r2SCAN on HSE06 geometries predicts that the (Si_Al–Zn_Al) defect complex in alpha-alumina (charge +1, spin 1/2, about C1 symmetry, nucleus: O with 3 Al at 1.84 to 1.95 Å and 1 Zn at 1.92 Å, 2.7 Å from the atom with the most spin) has a ¹⁷O CQ of -3.82 MHz and a Voronoi spin population of the atom of 0.148 electrons.

DD-PBE0 on HSE06 geometries gives the (La_Zr–Nb_Zr) defect complex in monoclinic zirconia (P2_1/c) (charge -1, spin 1/2, about C1 symmetry, nucleus: O with 3 Zr at 2.08 to 2.35 Å, 1 Nb at 2.25 Å and 1 O at 2.39 Å, 2.25 Å from the atom with the most spin) (remark: the sign means little, as η is near 1) a ¹⁷O CQ of -1.29 MHz.

r2SCAN on HSE06 geometries gives the (Si_Hf–Ti_Hf) defect complex in tetragonal hafnium silicate (I4_1/amd) (charge +1, spin 1/2, about C1 symmetry, nucleus: O with 1 Si at 1.56 Å and 1 Hf at 2.01 Å, 2.63 Å from the atom with the most spin) a ¹⁷O CQ of -3.01 MHz and a Voronoi spin population of the atom of 0.076 electrons.

r2SCAN on HSE06 geometries predicts that Ca on Y's site next to a vacancy of O in cubic Y2O3 (Ia-3) (charge 0, spin 1/2, on the Y site with 6 O at a mean 2.28 Å, about C1 symmetry, nucleus: O with 4 Y at 2.26 to 2.33 Å, 2.3 Å from the atom with the most spin) has a ¹⁷O CQ of -1.07 MHz and a Voronoi spin population of the atom of 0.034 electrons.

r2SCAN on HSE06 geometries gives the (Al_Hf–Sc_Hf) defect complex in monoclinic hafnium oxide (P2_1/c) (charge -1, spin 1/2, about C1 symmetry, nucleus: O with 3 Hf at 2.10 to 2.14 Å and 1 O at 2.16 Å, 2.16 Å from the atom with the most spin) (remark: this charge is never the stable one) a ¹⁷O CQ of -4.66 MHz and a Voronoi spin population of the atom of 0.362 electrons.

r2SCAN on HSE06 geometries gives As_O in c-indium oxide (charge +2, spin 1/2, about C1 symmetry, nucleus: O with 1 As at 1.79 Å and 2 In at 2.23 to 2.24 Å, 1.79 Å from the atom with the most spin) (remark: this charge is never the stable one) a ¹⁷O CQ of -6.97 MHz and a Voronoi spin population of the atom of 0.085 electrons.

r2SCAN on HSE06 geometries gives Re_Zn in zinc oxide (charge +2, spin 3/2, about Cs symmetry, nucleus: O with 1 Re at 1.98 Å and 3 Zn at 1.99 to 2.09 Å, 1.98 Å from the atom with the most spin, mean of 2 alike) a ¹⁷O CQ of -3.17 MHz and a Voronoi spin population of the atom of 0.147 electrons.

r2SCAN on HSE06 geometries gives the (Mg_Ti–V_O) defect complex in antiferrodistortive strontium titanate (charge +1, spin 1/2, on the O site with 4 Sr and 2 Ti at a mean 2.49 Å, about C1 symmetry, nucleus: O with 2 Ti at 1.90 to 2.05 Å and 2 Sr at 2.62 to 2.68 Å, 2.85 Å from the atom with the most spin) (remark: this charge is never the stable one; some of the distortion may be the host's own) a ¹⁷O CQ of -1.27 MHz and a Voronoi spin population of the atom of 0.042 electrons.

DD-PBE0 on HSE06 geometries gives the (Al_Ga–Ti_Ga) defect complex in β-gallium oxide (charge 0, spin 1/2, on the Ga site with 6 O at a mean 2.00 Å and the Ga site with 6 O at a mean 2.00 Å, about C1 symmetry, nucleus: O with 2 Ga at 1.82 to 1.93 Å and 1 Ti at 2.01 Å, 2.01 Å from the atom with the most spin) (remark: the sign means little, as η is near 1) a ¹⁷O CQ of -3.87 MHz.

r2SCAN on HSE06 geometries predicts that Mn on Hf's site in HfZrO4 (Pc) (polar orthorhombic phase, Hf and Zr in alternate (001) planes, charge -1, spin 2, about C1 symmetry, nucleus: O with 1 Mn at 1.93 Å, 1 Hf at 2.14 Å and 1 Zr at 2.19 Å, 1.93 Å from the atom with the most spin) has a ¹⁷O CQ of -3.58 MHz and a Voronoi spin population of the atom of 0.014 electrons.

r2SCAN on HSE06 geometries gives the (As_Ge–V_Ge) defect complex in rutile germanium dioxide (P4_2/mnm) (charge -2, spin 1/2, about C1 symmetry, nucleus: O with 2 Ge at 1.77 Å, 2.78 Å from the atom with the most spin) (remark: the sign means little, as η is near 1) a ¹⁷O CQ of -6.65 MHz.

r2SCAN on HSE06 geometries gives Al on La's site next to N on O's site in hexagonal La2O3 (P-3m1) (charge +2, spin 1/2, on the O site with 4 La at a mean 2.39 Å, about C1 symmetry, nucleus: O with 5 La at 2.42 to 2.98 Å, 3.14 Å from the atom with the most spin) a ¹⁷O CQ of 0.83 MHz and a Voronoi spin population of the atom of 0.028 electrons.